| Compound | Symmetry | Case | Functional | Result |
|---|---|---|---|---|
| In1 Mg2 Y3 | P-3m1 | - | SOGGA | density of states within about 0.2 eV of the Fermi level 0.935 states/eV per atom |
| LuVO3 perovskite(100) surface | - | slab thickness = 11.1 Å | vdW-DF2 | density of states within about 0.2 eV of the Fermi level 0.415 states/eV per atom; spin polarisation near the Fermi level 99.98 %; largest spin moment on one atom 1.774 μB |